compound, space group, system, measured, theory, remark, result
Cd₆S₄SeTe, P3m1, -, -, Stillinger-Weber (force field), -, lowest optical phonon at the zone centre (negative if imaginary) 36.07 cm⁻¹
zinc-blende SiGe, F-43m, -2% uniaxial strain along [111], -, DFT (LDA), -, lowest optical phonon at the zone centre (negative if imaginary) 419.0 cm⁻¹
rock-salt titanium nitride, Fm3̄m, [001] axis strained uniaxially by +3%, -, MEAM (force field), -, lowest optical phonon at the zone centre (negative if imaginary) 374.6 cm⁻¹
Zn₂SnSiO₆, R3, -, -, MACE-MPA-0 (machine-learned potential), -, lowest optical phonon at the zone centre (negative if imaginary) 102.2 cm⁻¹
Zn3InAlO6, R3m, +2% uniaxial strain along [0001], -, PET-MAD-S 1.6 (machine-learned potential), -, lowest optical phonon at the zone centre (negative if imaginary) 55.72 cm⁻¹
AlGaB₂As₄, P4̄2m, at the lattice parameters of AlGaB₂P₄, -, DFT (LDA), -, lowest optical phonon at the zone centre (negative if imaginary) 86.25 cm⁻¹
InAlN₂, Cm, "+1.6% biaxial strain parallel to (001), zero out-of-plane strain", -, DFT-PBEsol, -, lowest optical phonon at the zone centre (negative if imaginary) 93.54 cm⁻¹
Al₅P₂As₃, R3m, -, -, PET-MAD-S 1.6 (machine-learned potential), -, lowest optical phonon at the zone centre (negative if imaginary) 55.21 cm⁻¹
Ni2PtPd, P4/mmm, -, -, MACE-MPA-0 (machine-learned potential), -, lowest optical phonon at the zone centre (negative if imaginary) 94.66 cm⁻¹
hafnium titanate, I4̄m2, "-2.4% biaxial strain parallel to (001), zero out-of-plane strain", -, DFT-PBE, -, lowest optical phonon at the zone centre (negative if imaginary) 77.53 cm⁻¹
RbCuTe, P4/nmm, -, -, PBE+D3, -, lowest optical phonon at the zone centre (negative if imaginary) 25.31 cm⁻¹
wurtzite indium antimonide, P6₃mc, ε_biax = -1% in the (0001) plane, -, PET-OMAD-S (machine-learned potential), -, lowest optical phonon at the zone centre (negative if imaginary) 30.67 cm⁻¹
InAlNSb, P3m1, -, -, DFT-PBE, -, lowest optical phonon at the zone centre (negative if imaginary) 60.41 cm⁻¹
Mn₂FePt, P4/mmm, -, -, SevenNet-0 (machine-learned potential), -, lowest optical phonon at the zone centre (negative if imaginary) 69.82 cm⁻¹
rhombohedral KNbO3, R3m, +1.6% biaxial strain in the (0001) plane, -, DFT-r2SCAN, -, lowest optical phonon at the zone centre (negative if imaginary) 171.9 cm⁻¹
Mo2Se3Te, P3m1, -0.5% biaxial strain in the (0001) plane, -, PBE+D3(BJ), -, lowest optical phonon at the zone centre (negative if imaginary) 30.80 cm⁻¹
Ba2SnPbO6, Fm-3m, +1% biaxial strain in the (001) plane, -, DFT-PBE, -, lowest optical phonon at the zone centre (negative if imaginary) -138.3 cm⁻¹
InScAl₂N₄, Pmm2, -, -, DFT-PBE, -, lowest optical phonon at the zone centre (negative if imaginary) -285.1 cm⁻¹
Mg₇ZnO₈, P2/m, ε_biax = +1.5% in the (010) plane, -, DFT-PBE, -, lowest optical phonon at the zone centre (negative if imaginary) 120.5 cm⁻¹; mean electronic relative permittivity 3.420; long-wavelength refractive index (mean over directions) 1.849
alpha-NaS, P-62m, -, -, DFT-PBE, doubtful, lowest optical phonon at the zone centre (negative if imaginary) 62.17 cm⁻¹
Sn3C3Si2, P3m1, -, -, PET-MAD-S 1.6 (machine-learned potential), -, lowest optical phonon at the zone centre (negative if imaginary) 61.75 cm⁻¹
HfCl4, C2/c, -, -, PBE+D3(BJ), -, lowest optical phonon at the zone centre (negative if imaginary) 48.23 cm⁻¹; mean electronic relative permittivity 3.249; long-wavelength refractive index (mean over directions) 1.802
lutetia, P3̄m1, -, Lu2O3 (Ia-3): electronic permittivity 4, DFT (LDA), -, lowest optical phonon at the zone centre (negative if imaginary) 110.5 cm⁻¹; mean electronic relative permittivity 4.397
Ga₂PAs, P3m1, ε_biax = -3% in the (101̄0) plane, -, PET-OMat-S (machine-learned potential), -, lowest optical phonon at the zone centre (negative if imaginary) 55.27 cm⁻¹